Computed values

We ran PBE+D3(BJ) on BiNaS2 in Fdd2 (remark: doubtful) and found that its ΔE (vs. P4/mmm phase) is -70.00 meV/atom. We ran MACE-MPA-0 (machine-learned potential) on Ba2ZrTiO6 in P4/mmm (started as Pmm2) and found that its ΔE (vs. P4/mmm phase) is 0.00 meV/atom. We ran MACE-MPA-0 (machine-learned potential) on O6RuSr2Zr in I4/m and found that its ΔE (vs. P4/mmm phase) is -49.47 meV/atom. When CaO6PbZr2 in P4mm is calculated with DFT (PBE) (remark: doubtful: it includes the strain energy of another functional's geometry), the ΔE (vs. P4/mmm phase) is -44.99 meV/atom. We ran LDA (VWN) on TiW in Cmmm (remark: doubtful: it includes the strain energy of another functional's geometry) and found that its ΔE (vs. P4/mmm phase) is -184.1 meV/atom. When CuNi in Pm-3m is calculated with r2SCAN meta-GGA (remark: doubtful: it includes the strain energy of another functional's geometry), the ΔE (vs. P4/mmm phase) is 36.67 meV/atom. We ran SevenNet-l3i5 (machine-learned potential) on CdHgSe2 in P4/mmm (started as Amm2) and found that its ΔE (vs. P4/mmm phase) is 0.00 meV/atom. We ran MACE-MPA-0 (machine-learned potential) on NaLaTi2O6 in Imm2 and found that its ΔE (vs. P4/mmm phase) is 11.24 meV/atom.